Simulation summary

WSe2 (tungsten diselenide) (P-6m2, No. 187) (+3% biaxial strain in the (0001) plane, other dimensions held) was studied in GFN1-xTB (tight binding) (remark: doubtful: it relaxed to a cell whose proportions differ from the given one's by over 8%), where its electron effective mass equals 0.82 m_e.